rhombohedral Pt2PbTe (R3m) by DFT (r2SCAN) -> enthalpy of formation -0.23 eV per atom
monoclinic Rh3Pt4As8P6 (P21/c) by DFT (r2SCAN) -> mass per unit volume 8.85 g/cm3, formation energy with respect to competing phases 48 meV per atom, cohesive energy E_c 4.53 eV per atom, N(E_F) 0.18 per eV per atom
orthorhombic SrIn2Se4 (Pnma) by r2SCAN+rVV10 -> mass per unit volume 5.88 g/cm3, formation energy with respect to competing phases 22 meV per atom, cohesive energy E_c 3.76 eV per atom
monoclinic KBa3BiZn2Ge3O14 (P21) by DFT (r2SCAN) -> mass per unit volume 5.09 g/cm3, formation energy with respect to competing phases 56 meV per atom, cohesive energy E_c 4.72 eV per atom